DFT results

Formula	Space group	Functional	Net magnetic moment [μB/atom]
BaCo₁₂B₆	No. 166	r2SCAN	0.54
ZrRu₂P₂	No. 139	PBE	0.00